[rev-vdW-DF2//r2SCAN+rVV10] α-cristobalite SiO2(101) with 4.9 single silanols per nm², reaction O-Cu(dmap)* + H2 → O-CuH* + Hdmap (co-reactant's ligand exchange; following O-H* + Cu(dmap)2 → O-Cu(dmap)* + Hdmap; the grafted Cu is bonded to one O and one OH of the surface; dmap = 1-dimethylamino-2-propoxo), 1.63 nm² cell (remark: r2SCAN+rVV10 missed its lab check on barriers; the reference surface relaxed to a lower form): activation barrier (from the adsorbed state) = 1.14 eV, transition-state energy (relative to the separated reactants) = 1.09 eV, reverse barrier (from the adsorbed products) = 0.74 eV, overall barrier (largest rise from any state to a later one, desorption included) = 1.86 eV
[r2SCAN+rVV10] clean germanium (111) surface with a 2×2 array of adatoms, reaction SnH4(g) → SnH3* + H* (dissociative adsorption; SnH3 goes to the Ge rest atom and H to the Ge adatom) at an adatom and the nearest rest atom (bare Ge and bare Ge), 1.66 nm² surface cell (remark: this method missed its lab check on barriers; a barrierless path may exist; a lower path may exist): activation barrier (from the adsorbed state) = 0.44 eV, transition-state energy (relative to the separated reactants) = 0.13 eV, reverse barrier = 1.43 eV, overall barrier (largest rise from any state to a later one) = 0.44 eV
[r2SCAN+rVV10] (0001) surface of β-Si3N4 covered with NH2 (6.0 nm⁻²) and NH (6.0 nm⁻²), reaction N-Zr(C5H5)(NMe2)2* + N2H4 → N-Zr(C5H5)(NMe2)(NHNH2)* + HNMe2 (co-reactant's ligand exchange; following N-H* + ZrCp(NMe2)3 → N-Zr(C5H5)(NMe2)2* + HNMe2; the grafted Zr is bonded to one NH of the surface), 1.50 nm² supercell (remark: this method missed its lab check on barriers): activation barrier (from the adsorbed state) = 0.82 eV, transition-state energy (relative to the separated reactants) = 0.28 eV, reverse barrier (from the adsorbed products) = 0.44 eV, overall barrier (largest rise from any state to a later one, desorption included) = 0.82 eV